N replacing Se in Ag2B2SeS3 in #5 was studied in r²SCAN with HSE06 band edges, where its (−/0) level relative to the valence band maximum equals 0.18 eV and its (−/0) level's depth below the conduction band minimum equals 2.56 eV. Within r²SCAN with HSE06 band edges, Li replacing Be in BeCdSi2P4 in #82 is found to have a (−/0) level relative to the valence band maximum of 0.05 eV and a (−/0) level's depth below the conduction band minimum of 2.01 eV. Al replacing Ga next to a Ga interstitial in β-gallium sesquioxide was studied in r²SCAN, where its (+/3+) level relative to the valence band maximum equals 2.71 eV. Within DD-RSH-CAM, interstitial Se in La2O2Se in P-3m1 is found to have a (2−/0) level relative to the valence band maximum of 1.88 eV and a (2−/0) level's depth below the conduction band minimum of 2.05 eV. Within DD-RSH-CAM, K replacing Cs in CsMgH3 in #166 (site 3a: 0 0 0) is found to have a (0/2+) level relative to the valence band maximum of 1.85 eV and a (0/2+) level's depth below the conduction band minimum of 3.16 eV. Within r²SCAN+rVV10 with HSE06 band edges, a Sb monovacancy in CdSnSbP in #9 (remark: further charges may be stable) is found to have a (−/0) level relative to the valence band maximum of 0.17 eV and a (−/0) level's depth below the conduction band minimum of 0.41 eV. Within r²SCAN, Si replacing Y next to Si replacing Y in cubic yttrium sesquioxide (remark: the host may rearrange around Si_Y–Si_Y(0)) is found to have a (0/2+) level relative to the valence band maximum of 3.76 eV. N replacing O in Ba3Nb2O2(PO4)4 in #2 (Wyckoff position 2i (0.05, 0.19, 0.22)) was studied in r²SCAN with HSE06 band edges, where its (+/2+) level relative to the valence band maximum equals 1.49 eV, its (+/2+) level's depth below the conduction band minimum equals 3.41 eV, its (0/+) level relative to the valence band maximum equals 1.67 eV, its (0/+) level's depth below the conduction band minimum equals 3.23 eV, its (−/0) level relative to the valence band maximum equals 2.03 eV and its (−/0) level's depth below the conduction band minimum equals 2.86 eV. Within HSE, B vacancy in Ba2MgB6O12 in R-3 is found to have a (0/+) level relative to the valence band maximum of 2.39 eV, a (0/+) level's depth below the conduction band minimum of 4.80 eV, a (−/0) level relative to the valence band maximum of 2.62 eV, a (−/0) level's depth below the conduction band minimum of 4.57 eV, a (2−/−) level relative to the valence band maximum of 3.54 eV and a (2−/−) level's depth below the conduction band minimum of 3.65 eV. Sn replacing In in In2AsP in #115 was studied in HSE, where its (0/+) level relative to the valence band maximum equals 0.88 eV and its (0/+) level's depth below the conduction band minimum equals 0.00 eV. Within HSE, Si replacing N in AlN (aluminium nitride) in #216 (remark: further charges may be stable) is found to have a (−/0) level relative to the valence band maximum of 3.07 eV and a (−/0) level's depth below the conduction band minimum of 1.49 eV. N replacing O in KNaSmTaO5 in #129 (2c (0.25, 0.25, 0.96)) was studied in r²SCAN with HSE06 band edges (remark: 4f levels left out), where its (−/0) level relative to the valence band maximum equals 1.86 eV and its (−/0) level's depth below the conduction band minimum equals 3.21 eV. Mg replacing Al in alpha-strontium monoaluminate (site 2a: 0.29 0.66 0.81) was studied in HSE, where its (−/0) level relative to the valence band maximum equals 1.19 eV and its (−/0) level's depth below the conduction band minimum equals 4.77 eV. C replacing Al next to Y replacing Al in sapphire (aluminum(III) oxide) was studied in r²SCAN (remark: C_Al–Y_Al(-3) can rearrange into a lower defect; C_Al–Y_Al(-3) is lower with its parts further apart; C_Al–Y_Al(-3) has rearranged away from the named sites), where its (3−/−) level relative to the valence band maximum equals 5.32 eV. Within HSE, Cl on O's site in Rb2WO4 in C2/m (site 8j at 0.14 0.27 0.08) (remark: further charges may be stable) is found to have a (0/+) level relative to the valence band maximum of 4.14 eV, a (0/+) level's depth below the conduction band minimum of 2.03 eV, a (−/0) level relative to the valence band maximum of 5.08 eV and a (−/0) level's depth below the conduction band minimum of 1.10 eV. Within r²SCAN+rVV10 with HSE06 band edges, As on S's site in AgBiP2S6 in P-1 (site 2i at 0.32 0.3 0.03) is found to have a (−/+) level relative to the valence band maximum of 0.72 eV and a (−/+) level's depth below the conduction band minimum of 1.19 eV.